DFT results

Within PBEsol, polar orthorhombic (Pca21) ZrO2 with Nd on 6.25% of the cation sites and compensating vacancies on 1.56% of the O sites ((111) film at -2% biaxial strain, one quasi-random Zr30Nd2O63 cell, single domain, axis 1 the long one and 3 along the polarization as counted from fluorite) (remark: not checked against measurements) is found to have a piezoelectric coefficient e31 of -0.55 C m⁻², a piezoelectric coefficient e32 of -1.87 C m⁻², a piezoelectric coefficient e15 of 0.19 C m⁻² and a piezoelectric coefficient e24 of 0.79 C m⁻².
Within PBEsol, the band of the skeletal bend at Al bonded to C and three O (the lower in wavenumber of 2 such; 2 modes per cell) at the reacting site before the step O-AlMe(OiPr)* + H2O → O-Al(OH)(OiPr)* + CH4 (earlier: AlMe2(OiPr) monomer binds at O-H and loses Me as CH4) on InGaZnO4 (amorphous, surface OH: 6.9 nm⁻²) (1.2 nm² cell) (remark: such values missed their lab check in r2SCAN+rVV10; one small patch, and a learned potential made the glass) is found to have an intensity-weighted harmonic frequency ΣI_iω_i/ΣI_i of 419 cm⁻¹.
A surface Hf atom (bonded to 6 O, and to F of the adsorbate; 1.0 Å below the adsorbate-free surface's top heavy atom) beside reacted ClF3 (split into ClF2 (on Hf and O) and F (on Hf)) on HfO2(001) (monoclinic, hydroxylated, bridging OH at 7.6 nm⁻²) (coverage 0.95 per nm²) was studied in HSE06 ΔSCF on r²SCAN+rVV10 geometries (remark: its lab check passed, but had no case like this; other products may be lower; less sure for a transition metal in a compound), where its Hf 4f7/2 relative binding energy (substrate line set to zero) equals -0.15 eV.
Within DD-r²SCAN, the point defect V_As in zinc-blende AlAs (F-43m) (net spin 1 μB at charge +2 and 0 μB at charge +1) (remark: one charge is never the lowest (negative U)) is found to have a double donor level (2+/+) above Ev of 0.36 eV and a double donor level (2+/+) below Ec of 1.99 eV.
the reaction HCOOH* → HCO* + OH* on Ru(10-15) precovered with 2.4 Me-amd per nm² (1.69 nm² cell, Me-amd: N,N'-dimethylacetamidinate) was studied in harmonic transition-state theory on RPBE//rev-vdW-DF2 (remark: the reactant is unbound in this method, so this means little), where its log10(kf/s⁻¹) at 200 °C equals 4.7, its log10(kf/s⁻¹) at 300 °C equals 6.0 and its log10(kf/s⁻¹) at 400 °C equals 6.9.
Within PBEsol on rescaled r²SCAN geometries, the V_Co–I complex in CoSi (P213) (remark: not checked against measurements; the small cell strains the interstitial, raising its energy) is found to have a common logarithm of the vacancy content per matrix atom that puts half of the I in I–vacancy complexes at 100 °C of -49.9, a common logarithm of the vacancy content per matrix atom that puts half of the I in I–vacancy complexes at 400 °C of -27.5 and a common logarithm of the vacancy content per matrix atom that puts half of the I in I–vacancy complexes at 800 °C of -17.2.
Within r²SCAN on r²SCAN+rVV10 geometries, a Cl atom (bonded to Cl, and to O and Zr of the surface) of intact adsorbed Cl2 on ZrO2(-111) (monoclinic, hydroxylated, bridging OH at 4.5 nm⁻²) (coverage 0.75 per nm²) (remark: at best metastable, as a reacted form is lower; a bond of the surface opens; less sure, as electrons probably drifted into a level that the hole pulls down) is found to have a final-state partial charge on Cl from Bader analysis, including the charge of the core hole of 0.34 e and an increase in the adsorbate's Bader electron population with the core hole (an overestimate of the charge transfer) of 0.51.
the gas-phase reaction Ru(C2H5)Cp(CO)2 + Si(OH)(OSiH3)3 → Ru(OSi(OSiH3)3)Cp(CO)2 + C2H6 (second reactant: a molecular model of a lone silanol; surface modeled: silica) was studied in transition-state theory with Eckart tunneling on ωB97M-V//ωB97X-D3(BJ) (remark: not checked against measurements; a lower saddle may exist), where its log10(k∞/cm³ molecule⁻¹ s⁻¹) at 100 °C equals -33.5, its log10(k∞/cm³ molecule⁻¹ s⁻¹) at 200 °C equals -30.1, its log10(k∞/cm³ molecule⁻¹ s⁻¹) at 300 °C equals -27.9 and its log10(k∞/cm³ molecule⁻¹ s⁻¹) at 400 °C equals -26.3.
An O atom (bonded to 3 Ga; 3.69 Å from the defect) at interstitial H (charge +1; as a hydroxyl; nearest metals Ga at 2.3 Å, Ga at 2.4 Å, Ga at 2.4 Å, Ga at 2.5 Å and Ga at 2.9 Å) in am-Ga2O3 was studied in r2SCAN (remark: not checked against measurements; a learned potential made the glass; without the cell's charged background, about 0.2 eV higher per unit of positive charge; with the core hole its sign may differ), where its initial-state O 1s core-level binding energy shift relative to the O average in the defect-free film equals 0.52 eV and its change in the atom's initial-state O 1s binding energy on introducing the defect equals 0.28 eV.
Within r2SCAN, a Zn atom (neighbours O at 1.92, 2.01 and 2.03 Å; nearest metal Zn at 2.80 Å; 1.88 Å from the defect) at an O vacancy with one H 2.9 Å away (charge 0; as H on metal; the missing O was bonded to 1 Ga and 3 Zn; the metals nearest to the vacant site are Zn at 1.7 Å, Zn at 1.9 Å, Ga at 3.4 Å, Zn at 3.4 Å and Ga at 3.6 Å) in amorphous gallium-zinc oxide (1:2 Ga:Zn) (remark: a learned potential made the glass; this form is never the stable one in HSE06) is found to have a s contribution to the local spin moment in the PAW sphere of 0.066 electrons, an α minus β p-electron population in the atom's PAW sphere of 0.051 electrons and a nd↑ − nd↓ in the atom's PAW sphere of -0.003 electrons.
Within r²SCAN+rVV10//rev-vdW-DF2, CH3CHOH on (CH3)3CN-precovered Mo(110) (2.9 (CH3)3CN/nm²) (1.75 nm² cell) (remark: the same calculation in rev-vdW-DF2 missed its lab check on clean surfaces) is found to have an energy of formation from CH4(g), H2O(g) and H2(g) of 1.37 eV.
The removal of one surface atom as GeF(g) on Ge(100)-(2×1), with one OH and one H on each dimer, and every OH on the same side of the row, after replacing 2.3 OH per nm² by F (1.28 nm² cell) was studied in r²SCAN+rVV10 (remark: not checked against measurements; an upper bound), where its minimum removal energy over the sites sampled, any ligands coming from the surface equals 4.88 eV.
The point defect O_Te in rhombohedral Bi2Te3 (R-3m) (on the 6c site with 3 Bi + 2 Te neighbours at a mean 3.36 Å) was studied in HSE06, where its shortest O–Te separation, defect charge +2 equals 1.99 Å, its off-center displacement of O (charge state +2) equals 3.19 Å, its shortest O–Bi separation, defect charge 0 equals 2.29 Å and its off-center displacement of O (charge state 0) equals 1.20 Å.
A Ga atom (bonded to 5 O; 3.77 Å from the defect) at an O vacancy (charge +2; the missing O was bonded to 4 In; nearest metals In at 2.3 Å, In at 2.3 Å, In at 2.5 Å, In at 2.7 Å and Ga at 3.8 Å) in amorphous indium-gallium oxide (2:1 In:Ga) was studied in HSE06 on r²SCAN geometries (remark: such values missed their lab check; a learned potential made the glass), where its ⁷¹Ga QCC (C_Q) equals 17.0 MHz.
Within harmonic transition-state theory on RPBE//rev-vdW-DF2, the surface dissociation step CHNH2* + * → CNH2* + H* on Al/Ru-terminated RuAl(110) is found to have a log10(kf/s⁻¹) at 200 °C of 10.6, a log10(kf/s⁻¹) at 300 °C of 11.1, a log10(kf/s⁻¹) at 400 °C of 11.4 and a log10 kb (s⁻¹ per site, unit coverages) at 300 °C of 2.0.
The reaction Mg-O + NH3 → Mg-NH2 + H-O of one molecule with one Mg-O bond in MgSiO3 in non-crystalline form (at one 1.97 Å bond picked for a low transition state, with the attacked Mg bonded to 4 O, and the leaving O to 1 Si and 2 Mg at angles of 91° and 141° to the bond) was studied in PBE0-D3(BJ) on r²SCAN+rVV10 geometries (remark: a learned potential made the glass), where its theoretical band gap Eg at Γ of the pristine host (no molecule present) equals 6.43 eV and its theoretical HOMO–LUMO gap of the reactant-complex cell at Γ equals 6.68 eV.
Within r2SCAN, titanium substituting for nickel at the Σ5 (210)[001] symmetric tilt grain boundary in fluorite NiSi2 (substituting on the most open Ni site, one solute atom per 1.30 nm²) (remark: not checked against measurements) is found to have a segregation energy from its most stable form, off the lattice sites beside an empty Ni site, in bulk NiSi2 (negative if bound) of -2.05 eV.
Within r2SCAN, the point defect Fe_i in sapphire (Al2O3) (in its lowest form at each charge) (remark: the spin is unsure; not checked against measurements) is found to have a trace of the relaxation volume tensor for q = +2, EF at the VBM of 10.5 Å^3, a ΔV_rel (q = +2, EF = EC) of 26.4 Å^3, a strain derivative of the defect formation energy, dE_f/dε, for biaxial tension in the (001) plane, q = +2, EF at the VBM of 23 meV/% and a strain derivative of the defect formation energy under uniaxial tension along [100], charge state +2, Fermi level at the VBM of 8 meV/%.
the reactant complex of the gas-phase oxidative addition RhCp + HBr → RhHCpBr (triplet) was studied in PBE0-D3(BJ)//ωB97X-D3(BJ) (remark: not checked against measurements), where its relative enthalpy ΔH at 298 K (isolated reactants taken as zero) equals -63.7 kJ mol⁻¹.
Within r²SCAN+rVV10, initially bare cubic TaN(100), after adsorbing 1.3 H per nm² (0.77 nm² cell) (remark: the starting surface has a lower form) is found to have a mean QTAIM (Bader) atomic charge of added H bonded to 1 Ta of -0.49 e and a mean bonded H-Ta interatomic distance, added H attached to 1 Ta of 1.795 Å.
Sn on S's site in Ge4SeS3 (P-1) (an ordered alloy, on the 2i site with 3 Ge neighbours at a mean 2.43 Å, in the growth that favours it most, with chemical potentials relative to the elements of -0.47 eV for Sn and -0.6 eV for S) was studied in r²SCAN+rVV10 with HSE06 band edges (remark: not checked against measurements), where its formation energy at the VBM for charge state +4 equals 1.78 eV, its formation energy at the VBM for charge state +3 equals 1.52 eV, its formation energy at the VBM for charge state +1 equals 2.03 eV, its formation energy at the VBM for charge state 0 equals 2.34 eV, its formation energy at the VBM for charge state -1 equals 3.17 eV and its formation energy at the VBM for charge state -2 equals 4.06 eV.
The removal of one surface atom as SiCl4(g) on Cl-adsorbed Si(111) (θ = 3.9 Cl/nm², clean starting surface: 2×2 with adatoms and rest atoms) (1.53 nm² cell) was studied in RPBE//r²SCAN+rVV10 (remark: not checked against measurements; an upper bound), where its minimum removal energy over the sites sampled, any ligands coming from the surface equals 4.18 eV.
La on Zr's site next to W on Hf's site in HfZrO4 (Pc) (polar orthorhombic phase, Hf and Zr in alternate (001) planes, charge -2, spin 3/2, about C1 symmetry, nucleus: O with 2 Zr at 2.01 to 2.14 Å and 1 W at 2.06 Å, 2.06 Å from the atom with the most spin) was studied in r²SCAN on HSE06 geometries, where its site spin magnetisation (Voronoi-cell integration) equals 0.112 electrons.
An ordered monolayer of the phosphonic acid C6H6F9O3P (R-PO(OH)2 → RPO3H* + H*, R = 1H,1H,2H,2H-perfluorohexyl, H* on a surface anion) on clean rutile TiO2(110) slab was studied in optB88-vdW on rev-vdW-DF2 geometries (remark: not checked against measurements; sensitive to the slab's thickness; a small difference, which magnifies errors; at one density or more, protons moved, so the layer isn't quite the equation's product), where its differential reaction energy per molecule from 2.61 to 3.49 molecules/nm² (negative = favorable) equals -1.9 eV.